Formula & Symmetry & Method & Atomic volume [Å^3/atom] \\
\hline
In$_{4}$AuSb & R$\bar{3}$m, No. 166 & PET-MAD-S 1.6 (machine-learned potential) & 27.0 \\